Simulation summary

Q: What does DD-RSH-CAM give for an interstitial hydrogen atom in Ca2Al2O5 (dicalcium aluminate) (space group Fmmm)?
A: The (+/-) charge transition level above the VBM is 4.41 eV and the (+/-) charge transition level below the CBM is 2.55 eV.

Task: estimate the HSE06 result for nitrogen-site sulfur in Y2ScN3 (space group P-3m1) (2d (1/3, 2/3, z) with z = 0.85) (remark: further charges may be stable).
Answer: (+/0) charge transition level above the VBM 0.99 eV and (+/0) charge transition level below the CBM 0.00 eV

Q: What does HSE06 give for a tantalum-on-scandium antisite defect in wolframite-type scandium tantalate (space group P2/c) (remark: further charges may be stable)?
A: The (2+/+) charge transition level above the VBM is 4.56 eV, the (2+/+) charge transition level below the CBM is 1.27 eV, the (+/0) charge transition level above the VBM is 5.06 eV, the (+/0) charge transition level below the CBM is 0.76 eV, the (0/2-) charge transition level above the VBM is 5.54 eV and the (0/2-) charge transition level below the CBM is 0.28 eV.

Task: estimate the r²SCAN with HSE06 band edges result for titanium-site strontium in anatase (titanium dioxide) (remark: further charges may be stable).
Answer: (0/2-) charge transition level above the VBM 1.50 eV and (0/2-) charge transition level below the CBM 2.14 eV

Q: What does HSE06 give for silicon-site lanthanum in 4H-silicon carbide (2a position with (x, y, z) = (0, 0, 0))?
A: The (2+/+) charge transition level above the VBM is 0.24 eV, the (2+/+) charge transition level below the CBM is 2.90 eV, the (+/0) charge transition level above the VBM is 0.53 eV, the (+/0) charge transition level below the CBM is 2.61 eV, the (0/-) charge transition level above the VBM is 1.10 eV and the (0/-) charge transition level below the CBM is 2.05 eV.

Q: What does DD-RSH-CAM give for an oxygen vacancy defect in KAgO (space group I4/mmm) (remark: further charges may be stable)?
A: The (+/0) charge transition level above the VBM is 1.72 eV and the (+/0) charge transition level below the CBM is 2.53 eV.

Q: What does DD-RSH-CAM give for Sn on Bi's site in Bi2Pt2O7 (space group Fd-3m) (remark: further charges may be stable)?
A: The (+/0) charge transition level above the VBM is 1.90 eV and the (+/0) charge transition level below the CBM is 0.56 eV.

Q: What does DD-RSH-CAM give for a nitrogen vacancy defect in gamma-silicon nitride?
A: The (3+/2+) charge transition level above the VBM is 1.47 eV, the (3+/2+) charge transition level below the CBM is 3.92 eV, the (2+/+) charge transition level above the VBM is 1.71 eV, the (+/0) charge transition level above the VBM is 4.35 eV, the (+/0) charge transition level below the CBM is 1.05 eV and the (0/-) charge transition level above the VBM is 4.92 eV.

Q: What does DD-RSH-CAM give for aluminum-site silicon in CdAl4Sb4S (space group R3m) (3a position with (x, y, z) = (0, 0, 0.6))?
A: The (+/0) charge transition level above the VBM is 1.43 eV and the (+/0) charge transition level below the CBM is 0.02 eV.

Task: estimate the r²SCAN with HSE06 band edges result for Ag vacancy in Ag2Ga2SeS3 (space group C2).
Answer: (0/-) charge transition level above the VBM 0.08 eV and (0/-) charge transition level below the CBM 1.95 eV

Task: estimate the r²SCAN with HSE06 band edges result for tungsten-site niobium in YWN3 (space group P2_1/m) (remark: further charges may be stable).
Answer: (3+/-) charge transition level above the VBM 0.57 eV and (3+/-) charge transition level below the CBM 1.82 eV

Q: What does r²SCAN with HSE06 band edges give for gallium-site magnesium in ordered AgGa0.5Al0.5S2 (space group I-4) (remark: further charges may be stable)?
A: The (0/-) charge transition level above the VBM is 0.60 eV and the (0/-) charge transition level below the CBM is 2.11 eV.

Q: What does HSE06 give for Dy on Bi's site in Ba2BiSbO6 (space group R-3) (remark: 4f levels left out)?
A: The (0/2-) charge transition level above the VBM is 2.80 eV and the (0/2-) charge transition level below the CBM is 0.06 eV.

Task: estimate the HSE06 result for iodine-site tellurium in NdBi2O4I (space group P4/mmm) (remark: 4f levels left out).
Answer: (3+/2+) charge transition level above the VBM 0.03 eV, (3+/2+) charge transition level below the CBM 2.01 eV, (2+/+) charge transition level above the VBM 0.15 eV, (2+/+) charge transition level below the CBM 1.89 eV, (+/0) charge transition level above the VBM 0.59 eV and (+/0) charge transition level below the CBM 1.45 eV

Q: What does HSE06 give for F on O's site next to a vacancy of Hf in HfO2 (space group Pca21) (remark: F_O–v_Hf(+1) can rearrange into a lower defect; the host may rearrange around F_O–v_Hf(+1); the host may rearrange around F_O–v_Hf(0); F_O–v_Hf can rearrange into a lower defect)?
A: The (+/0) charge transition level above the VBM is 1.15 eV and the (+/0) charge transition level below the CBM is 4.94 eV.

Q: What does HSE06 give for arsenic-site carbon in chalcopyrite zinc germanium arsenide (space group I-42d)?
A: The (0/-) charge transition level above the VBM is 0.01 eV and the (0/-) charge transition level below the CBM is 1.02 eV.

Q: What does r²SCAN give for the vacancy-hydrogen pair (Vac_O–H_i) in bixbyite scandia (remark: the atom fills the vacancy)?
A: The (3+/+) charge transition level above the VBM is 1.38 eV, the (+/0) charge transition level above the VBM is 4.24 eV and the (0/-) charge transition level above the VBM is 4.43 eV.

Task: estimate the r²SCAN with HSE06 band edges result for oxygen-site chlorine in Mg2CdO3 (space group P-3m1) (2d (1/3, 2/3, z) with z = 0.81) (remark: further charges may be stable).
Answer: (+/0) charge transition level above the VBM 3.62 eV and (+/0) charge transition level below the CBM 0.03 eV

Q: What does PBE0 give for the carbon-titanium pair (C_O–Ti_Ga) in monoclinic gallium(III) oxide (remark: C_O–Ti_Ga(+6) has rearranged away from the named sites; C_O–Ti_Ga(+6) may not be converged; the host may rearrange around C_O–Ti_Ga(+5); C_O–Ti_Ga(+5) may not be converged; the host may rearrange around C_O–Ti_Ga(+6))?
A: The (6+/5+) charge transition level above the VBM is 1.25 eV.

Q: What does r²SCAN with HSE06 band edges give for an oxygen vacancy defect in SnTe3O8 (space group Ia-3) (Wyckoff site 16c, atomic coordinates 0.17, 0.17, 0.17) (remark: further charges may be stable)?
A: The (2+/0) charge transition level above the VBM is 2.73 eV and the (2+/0) charge transition level below the CBM is 1.92 eV.

Q: What does HSE06 give for beryllium-site lithium in wurtzite beryllium selenide (space group P6_3mc) (remark: further charges may be stable)?
A: The (0/-) charge transition level above the VBM is 0.19 eV and the (0/-) charge transition level below the CBM is 3.93 eV.

Q: What does HSE06 give for F on O's site in 2H-YCuO2 (space group P63/mmc) (remark: further charges may be stable)?
A: The (+/-) charge transition level above the VBM is 2.70 eV and the (+/-) charge transition level below the CBM is 1.25 eV.

Task: estimate the HSE06 result for tellurium-site fluorine in monoclinic gallium telluride (4i site at (0.04, 0, 0.33)).
Answer: (+/-) charge transition level above the VBM 0.78 eV, (+/-) charge transition level below the CBM 0.90 eV, (-/3-) charge transition level above the VBM 1.63 eV and (-/3-) charge transition level below the CBM 0.05 eV

Q: What does DD-RSH-CAM give for an oxygen vacancy defect in LiNbO3-type zinc metastannate (space group R3c) (remark: further charges may be stable)?
A: The (2+/0) charge transition level above the VBM is 3.51 eV and the (2+/0) charge transition level below the CBM is 0.86 eV.